Calculated properties

At the r2SCAN+rVV10 level, a full inhibitor layer of aniline (bound by aniline + OH* → C6H6N* + H2O) on amorphous HfO₂ film surface with an areal OH density of 6.7/nm² (1.19 nm² cell, 4.2 molecules per nm²) (remark: one patch of a glass that a learned potential made; the full layer is unfavourable at 200 °C and 100 Pa) shows a mean d_N-Hf at the adsorbate-surface interface of 2.26 Å, a mean Bader charge of the largest adsorbed fragment of a molecule of -0.65 e and a supercell dipole moment change from the uninhibited surface, positive when the positive end points to the vacuum of -0.26 e Å.